Crystal & Symmetry & measured & Functional & Longitudinal acoustic velocity (vL) [km s⁻¹] & Transverse acoustic velocity [km s⁻¹] & Debye temperature [K] \\
\hline
corundum-type V2O3 & R-3c & longitudinal speed of sound 7.517 km/s (α-Al2O3 type (trigonal), single crystal, 273 K, Hill average, ultrasonic pulse), transverse speed of sound 4.058 km/s (α-Al2O3 type (trigonal), single crystal, 273 K, Hill average, ultrasonic pulse), Debye temperature 580 K & SCAN & 8.40 & 4.50 & 693 \\
zirconium silicon sulfide (ZrSiS) & P4/nmm & - & optB88-vdW & 7.14 & 4.29 & 545 \\
KOs2O6 & Fd-3m & Debye temperature 280 K (β-pyrochlore) & PBE & 6.05 & 3.53 & 475 \\
sodium bromate (NaBrO3) & P2_13 & longitudinal speed of sound 3.954 km/s (cubic, single crystal, 298 K, Hill average of single-crystal constants, adiabatic, ultrasonic pulse), transverse speed of sound 2.236 km/s (cubic, single crystal, 300 K, Hill average of single-crystal constants, adiabatic, ultrasonic pulse), Debye temperature 247 K & revPBE+D3 & 3.96 & 2.29 & 304 \\